Calculated properties

| crystal | system | theory | ΔH$_{f}$ of the defect at E$_{F}$ = E$_{VBM}$ + E$_{g}$/2 in its most favorable growth limit [eV] |
|---|---|---|---|
| Ruddlesden–Popper Ti$_{3}$Sr$_{4}$O$_{10}$ | In incorporated on the Ti sublattice (InTi) | the study of a defect (r2SCAN, against HSE06's band edges, with one trapped carrier's self-interaction removed) | 0.73 |